Simulation summary

In-Ga-Zn oxide (amorphous, 1:1:2 metal atomic ratio), O atom (bonded to 2 Ga and 2 Zn at 1.86 to 2.14 Å), quenched, defect-free, sample ID 3 / HSE06 on r2SCAN geometries (remark: such values missed their lab check; a learned potential made the glass) / quadrupole coupling C_Q of ¹⁷O 3.31 MHz
α-cristobalite SiO2(101) (4.9 single silanols per nm²) with adsorbed ClF, intact molecule, surface coverage 0.61 nm^-2 / HSE06-D3//r2SCAN+rVV10 (remark: the same calculation in r2SCAN+rVV10 missed its lab check) / adsorption energy (negative if bound) -0.44 eV
CHCHCHCHCH adsorbed on the Rh(111) surface precovered with 4.0 × 10^14 CO/cm², supercell area of 1.01 nm² / r2SCAN+rVV10//rev-vdW-DF2 (remark: the same calculation in rev-vdW-DF2 missed its lab check on clean surfaces; the slab's lower magnetic state isn't used) / formation energy (against CH4(g) and H2(g)) 4.17 eV / change in adsorption energy from the clean surface (positive if weaker) -0.15 eV
Si3N4(0001) (β phase, NH2: 6.0 nm⁻², NH: 6.0 nm⁻²), surface N atom (bonded to H and Si, and to Hf of the adsorbate; accepting an H bond from N; 0.1 Å above the adsorbate-free surface's top heavy atom) beside the adsorbed product of the step N-Hf(NMe2)3* + NH3 → N-Hf(NH2)(NMe2)2* + HNMe2 (earlier: Hf(NMe2)4 binds at N-H and loses NMe2 as HNMe2), surface coverage 0.67 nm⁻² / r2SCAN on r2SCAN+rVV10 geometries (remark: the product may have lower forms) / Bader charge of N (ground state) -1.81 e / Bader charge of N (with the core hole, counting its charge) -1.48 e
Ru(0001) (clean surface), reaction [C2H3O2]* + HfI4 → I* + [C2H3O2]HfI3* at a full inhibitor layer of acetic acid (bound by AcOH → C2H3O2* + ½ H2; 7.6 per nm²), surface cell area 1.57 nm² / rev-vdW-DF2//r2SCAN+rVV10 (remark: not checked against measurements; a chelated product may be lower; a product has no bond to the surface, and might desorb) / reaction energy (from the separated reactants to the adsorbed products) -1.43 eV
metathesis reaction SiCl4 + Al(CH3)3 → SiCl3CH3 + Al(CH3)2Cl in the gas phase / PW6B95-D3(BJ)//ωB97X-D3(BJ) (remark: not checked against measurements) / reaction enthalpy at 298 K -104.0 kJ/mol
single Au_ad on Si(111) with all top-layer Si atoms singly H-terminated / transition-state theory on r2SCAN+rVV10 (remark: this method missed its lab check on barriers; it has partly or wholly broken a bond of the surface; the prefactor is assumed, and may be tenfold off) / rate per path of hopping in the easiest direction (25 °C) 3000 s⁻¹ / rate per path of hopping in the easiest direction (100 °C) 280000 s⁻¹ / rate per path of hopping in the easiest direction (250 °C) 5.4e+07 s⁻¹ / rate per path of hopping in the easiest direction (400 °C) 1.1e+09 s⁻¹
In-Ga-Zn oxide (amorphous, 1:3:6 metal atomic ratio), O atom (neighbours Zn at 1.88 Å (which has 4 O), Zn at 1.94 Å (3 O), In at 2.11 Å (5 O), Zn at 2.41 Å (5 O); 3.21 Å from the defect) at an O vacancy (charge 0; the missing O was bonded to 1 Ga and 3 Zn; nearest metals Zn at 1.5 Å, Zn at 1.6 Å, Zn at 1.9 Å, Ga at 2.6 Å and Zn at 3.1 Å) / LAK ΔSCF on r2SCAN geometries (remark: not checked against measurements; a learned potential made the glass; includes a lasting rearrangement of the glass) / core-level O 1s binding-energy shift (relative to its element's mean in the defect-free film) -0.59 eV
loss of one ligand from Al(N(CH3)2)3* to form Al(N(CH3)2)2* and N(CH3)2* on aluminum/scandium-terminated Al3Sc(111) / harmonic transition-state theory on r2SCAN+rVV10//rev-vdW-DF2 (remark: the same calculation in rev-vdW-DF2 missed its lab check on barriers) / log10 of the forward rate constant in s⁻¹ (200 °C) 7.6 / log10 of the forward rate constant in s⁻¹ (300 °C) 8.5 / log10 of the forward rate constant in s⁻¹ (400 °C) 9.1 / log10 of the backward rate constant in s⁻¹ (300 °C, per site at unit coverages) 7.8 / log10 of the reaction probability per collision from the gas (300 °C) 0.0
gas-phase dissociative electron attachment e⁻ + MeCH=NH → HCNH⁻ + CH3, parent molecule: ethanimine / B2GP-PLYP-D3(BJ)//ωB97X-D3(BJ) (remark: not checked against measurements) / thermochemical threshold energy at 0 K 3.44 eV
the reaction CH3NCH2* → CH3NCH* + H* on Mo(321) / optB88-vdW//rev-vdW-DF2 (remark: the same calculation in rev-vdW-DF2 missed its lab check) / activation barrier from the adsorbed reactant 0.49 eV / energy of the transition state relative to the gas-phase reactant -2.09 eV
interstitial Cu atom in organosilicate glass (SiCOH) with a single methyl group per Si, net charge +1, mean of the cells / DD-PBE0 on r2SCAN geometries (remark: not checked against measurements; the glass is a bond-switching model; a saddle is unconfirmed) / barrier to migrate 10 Å from its lowest site 0.81 eV
adatom of zirconium on the C49 ZrSi2(001) surface terminated by both silicon and zirconium, bulk-terminated surface / PBEsol + transition-state theory with r2SCAN vibrations (remark: the same calculation in r2SCAN missed its lab check on pure metals' adatoms; its lowest form is Zr on Si's site plus Si adatom; a lower path may exist; uses lower magnetic states in which it wasn't relaxed; this ideal face wouldn't be stable in equilibrium) / log10 of the defect's own diffusion coefficient in cm²/s at 300 °C (along [100]) -13.5 / log10 of the surface mass-transport diffusivity δD in cm³/s at 100 °C (along [100], stoichiometric crystal) -52.8 / log10 of the surface mass-transport diffusivity δD in cm³/s at 300 °C (along [100], stoichiometric crystal) -37.8 / log10 of the surface mass-transport diffusivity δD in cm³/s at 400 °C (along [100], stoichiometric crystal) -33.6
(0001) facet of a graphite crystal, one impact of a neutral 42 eV Ar atom, incident along the normal, aimed at a point 0.1 Å from the highest C atom, on a line that passes 0.10 Å from C at the top and 1.36 Å from C at the top, slab at 0 K, depths below the host's highest atom, negative above it / r2SCAN molecular dynamics (remark: one trajectory, not a mean) / gain in potential energy (at 59 fs) 24.80 eV / gain in potential energy (at 74.6 fs) 19.93 eV / gain in potential energy (at 84.2 fs) 17.70 eV / gain in potential energy (at 94.1 fs) 17.72 eV / gain in potential energy (at 136.2 fs) 14.52 eV
anatase TiO2 in I41/amd, no. 141, Y_Ti, charge +1, spin 1, about D2d symmetry, nucleus: Ti with 6 O at 1.83 to 2.14 Å, 2.14 Å from the atom with the most spin, mean of 4 alike / DD-PBE0 on HSE06 geometries (remark: a lower, rearranged state exists) / isotropic ⁴⁷Ti hyperfine coupling a 1.25 MHz / axial ⁴⁷Ti hyperfine coupling b (A∥ = a + 2b) -0.08 MHz / quadrupole coupling eQVzz/h of ⁴⁷Ti 28.4 MHz / net spin on the atom (in its Voronoi cell) -0.020 electrons
wz-AlN with a cation-site Lu concentration of 33.3%, (0001) film, +1% epitaxial strain, one Al32Lu16N48 SQS supercell / LDA (remark: not checked against measurements) / lattice constant a 3.323 Å / lattice constant c 4.988 Å
wurtzite GaN with Gd on 25% of the cation sites, stress-free, one quasi-random Ga36Gd12N48 cell / HSE (remark: not checked against measurements) / static permittivity perpendicular to c (at fixed strain) 11.00 / static permittivity along c (at fixed strain) 13.43
RuAl in Pm-3m, interstitial C, under 1 bar each of CH4 and H2, if no compound forms / r2SCAN+rVV10 on rescaled r2SCAN geometries (remark: not checked against measurements) / log10 of the solubility in C atoms per host atom (100 °C) -22.1 / log10 of the solubility in C atoms per host atom (400 °C) -9.9 / log10 of the solubility in C atoms per host atom (800 °C) -4.0
h-BN in P63/mmc, Ce on B's site / DD-RSH-CAM / distance from the Ce atom to its nearest neighbour, N (charge -2) 2.29 Å / displacement of the Ce atom from the lattice site (charge -2) 1.25 Å
freestanding HfO2 membrane with (100) faces and 6 cation layers, derived from the monoclinic P21/c polymorph, NH substituted for O on both faces, 2 per face per 27 Å² cell / r2SCAN+rVV10 (remark: not checked against measurements; sensitive to the arrangement of H) / magnitude of the difference between its faces' vacuum levels 0.00 eV / change in ionisation energy from the bare film (from the bulk band edge, mean of both faces) -1.78 eV
Ce in place of Hf at the head-to-tail 90° domain wall on (011) in polar orthorhombic (Pca21) HfO2, a twin that exchanges b and c, by the operation (a,c,b), charge 0, defect at (0, 0, 0) of the non-polar parent's cell, one defect per 74 Å² of wall / r2SCAN+rVV10 (remark: not checked against measurements; the wall slides freely from some places) / binding energy to the wall (positive if they attract) 0.092 eV
gaseous Al(NH2)(NMe2)2 / PBE0-D3(BJ) / shortest Al-N distance (centre to ligand) 1.772 Å / longest Al-N distance (centre to ligand) 1.776 Å / intrinsic atomic orbital charge on the central Al 1.23 e / Bader charge on the central Al 2.44 e
3C-SiC (F-43m) with Bi on 3.12% of the C sites (1.5×10²¹ cm⁻³), periodic array of neutral dopants, at the undoped r2SCAN lattice, no spin-orbit coupling / TASK on r2SCAN geometries (remark: not checked against measurements) / shift of the conduction band edge on doping (aligned at the host's cores) -0.165 eV / spectral weight kept by the conduction band edge 95 % / share of the conduction band edge on Bi 3.5 %
Ti-alloyed polar Pca2₁ Hf0.5Zr0.5O2 with Ti on 6.25% of cation sites, (001) film, 0% epitaxial strain, one Hf15Zr15Ti2O64 SQS supercell / LDA (remark: not checked against measurements) / calculated band gap (counting any defect levels) 3.0 eV
amorphous Al2O3 surface with an OH density of 7.2 nm⁻², reaction Mo(cht)(CO)3 → Mo(cht)(CO)2* + CO (Mo(cht)(CO)3 = tricarbonyl(cycloheptatriene)molybdenum) at a full inhibitor layer of butylphosphonic acid (bound by BuPO3H2 + OH* → PC4H10O3* + H2O; 5.4 per nm²), 1.11 nm² slab cell, gas phase at 10 Pa / transition-state theory on HSE06-D3(BJ)//r2SCAN+rVV10 (remark: not checked against measurements; from a constrained structure, not a true saddle; one patch of a glass that a learned potential made; the reference layer relaxed to a lower form; the slab has a lower form; with estimated vibrations) / log10 of the rate constant of the reaction from the adsorbed state in s⁻¹ (250 °C) -121.2
hexagonal Au2La in P6/mmm, no. 191 / r2SCAN + Boltzmann transport with electron-phonon scattering (remark: this method missed its lab check; the lattice has imaginary phonons at 295 K in one or more functionals; the phonons aren't converged) / phonon-limited resistivity at 295 K (along a) 29.6 μΩ cm / phonon-limited resistivity at 295 K (along c) 40.3 μΩ cm / phonon-limited resistivity at 295 K (from the conductivity's mean over directions) 32.5 μΩ cm / electron mean free path at 295 K, as ρλ over the phonon-limited resistivity 3.81 nm
S segregated to the coincidence interface between Mo(110) and Si-terminated 3C-SiC(111), one impurity atom per 0.84 nm², near-coincidence match of 6:5 surface cells, in-plane rotation 19.5°, misfit accommodated by straining SiC 2.3% and 0.2% / GGA-PBEsol (remark: the same calculation in r2SCAN missed its lab check; an idealized interface, with no sites tried inside the SiC; includes a transfer of charge that parted faces wouldn't have) / Rice-Wang change in the work of separation per solute atom (negative if embrittling) (solute on the SiC fracture surface) -2.06 eV
OH-terminated amorphous InGaZnO4 (6.9 OH nm⁻²), surface O atom (bonded to H and Ga, and to Al of the adsorbate; donating an H bond to O; 0.2 Å below the adsorbate-free surface's top heavy atom) beside intact adsorbed AlEt3, surface coverage 0.86 nm⁻² / r2SCAN+rVV10 (remark: one small patch, and a learned potential made the glass; the surface is metastable, as it has a lower form; at best metastable, as a reacted form is lower) / bond length O-H 0.99 Å / bond length O-Ga 1.83 Å / bond length O-Al (to the adsorbate) 1.90 Å / hydrogen-bond length from H to its acceptor (donated to O) 1.74 Å
CHCH2OH adsorbed on the Co(0001) surface / rev-vdW-DF2 / shortest bond from adsorbate C to surface Co 1.94 Å / shortest bond from adsorbate H to surface Co 1.83 Å / shortest bond from adsorbate O to surface Co 2.20 Å / longest C-H bond length within the adsorbate 1.16 Å / C-C bond length within the adsorbate 1.51 Å / C-O bond length within the adsorbate 1.46 Å
In-Ga-Zn oxide (amorphous, 2:2:1 metal atomic ratio), O atom (bonded to 1 In and 2 Ga; 3.32 Å from the defect) at interstitial H (charge +1; as a hydroxyl; nearest metals Ga at 2.4 Å, In at 2.5 Å, Zn at 2.8 Å, Ga at 2.9 Å and In at 3.4 Å) / LAK on r2SCAN geometries (remark: such values missed their lab check; a learned potential made the glass) / quadrupole coupling C_Q of ¹⁷O 4.63 MHz
gas-phase dissociative electron attachment e⁻ + SiF2(NHtBu) → SiF(NHtBu) + F⁻ / PBE0-D3(BJ)//ωB97X-D3(BJ) (remark: not checked against measurements) / thermochemical threshold energy at 0 K 1.32 eV
the aqueous cleavage of the Si-O bond of Si(OSiH3)F2-OSiH3 (a cluster model of SiO2) by water, 3 further explicit waters, in pure water, associative path / LC-ωPBE-D3(BJ)/SMD//B3LYP-D4 (remark: this method missed its lab check) / Gibbs energy of the fourth transition state relative to the separated reactants (Si-O breaks, 25 °C) 47.8 kJ/mol / Gibbs energy of the product complex relative to the separated reactants (25 °C) 26.3 kJ/mol